DFT results

Formula & Space group & Case & Theory & Remark & Result \\
\hline
GaAlNP & P3m1 & +0.8% biaxial strain parallel to (0001) & DFT-r2SCAN & without LO-TO splitting & highest Γ-point phonon frequency 715 cm-1 \\
ScAlZrO5 & Amm2 & at a pressure of 6 GPa & MS2 & doubtful & orientationally averaged effective hole mass (harmonic average) 1.658 m_e \\